formula  case  functional  remark  result
an antiparallel bilayer of SnS2 in AbC AcB stacking  under a vertical pressure of 8 GPa, sites lettered from the bottom, anions in capitals  optB86b-vdW  not checked against measurements  electrostatic potential offset between vacuum plateaus (top minus bottom) 94.1 mV; rigid-layer shear (C) mode frequency 43.5 1/cm; wavenumber of the rigid-layer breathing mode 70.7 1/cm; ΔV (electrostatic potential averaged over atomic sites, top layer − bottom layer) 93.9 mV
amorphous In-Ga-Zn oxide (In:Ga:Zn = 2:1:1)  O atom (neighbours Ga at 1.88 Å (which has 5 O), Zn at 1.95 Å (5 O), In at 2.06 Å (5 O)), defect-free, quenched sample 2, 1 eV broadening, energy scale calibrated to ZnO's measured peak  LAK with a full core hole on r2SCAN geometries  such values missed their lab check; a learned potential made the glass  O K-edge absorption onset at a cross section of 0.25 Mb 531.15 eV; center of mass of the O K-edge XAS spectrum between 528 and 548 eV 538.67 eV; X-ray absorption peak energy E_p (O K edge, 1st of 3 peaks) 533.9 eV; energy of the 2nd of 3 peaks in the O K-edge XANES 537.5 eV; energy of the 3rd of 3 absorption maxima at the oxygen K edge 541.6 eV
interstitial Li solute atom in organically modified silicate glass (SiCOH) with two methyl groups to every three Si  Fermi level at mid-gap  HSE06 on r2SCAN geometries  not checked against measurements; the glass is a bond-switching model  equilibrium charge state 1 e
CCH2CH2CCCH2CHC* + O* -> CCH2CH2CCCHCHC* + OH* on Ru (0001)  -  optB88-vdW//rev-vdW-DF2  the same calculation in rev-vdW-DF2 missed its lab check  activation barrier from reactants adsorbed at infinite separation 1.62 eV
dissociative (e,2e) reaction of gas-phase CrOCl4 leading to neutral CrOCl3 and the Cl⁺ ion  -  B2GP-PLYP-D3(BJ)//ωB97X-D3(BJ)  not checked against measurements; spin-contaminated  reaction threshold energy from thermochemistry at 0 K 14.17 eV
gaseous OsO4  name: osmium tetroxide  ωB97X-D3(BJ)  -  Hirshfeld charge of the osmium atom 0.97 e; q_Hirshfeld per O atom -0.24 e
first transition state in the aqueous cleavage of the Si-O bond of Si(OH)3-OCH3 (a cluster model of deposited SiO2) by HF2⁻  3 further explicit waters, etchant at 1 mol/L, associative path; at this point: Si-F forms and H transfer  B3LYP-D4/C-PCM  -  r(Si–O_leaving) 1.685 angstrom; abs(ν_imag) 126 1/cm; length of the partially formed Si-F bond 2.116 angstrom; bond angle between the attacking and departing groups 178 °
ZnO (wurtzite), La content 12.5% of cation sites, compensating cation vacancies 6.25% of cation sites  stress-free, one quasi-random Zn39La6O48 cell  r2SCAN+rVV10  -  effective coordination number of Zn 4.0; mean bond distance of Zn to its bonded neighbours 1.973 angstrom; effective coordination number of La 4.9; mean bond distance of La to its bonded neighbours 2.363 angstrom; effective coordination number of O 3.5; mean bond distance of O to its bonded neighbours 1.989 angstrom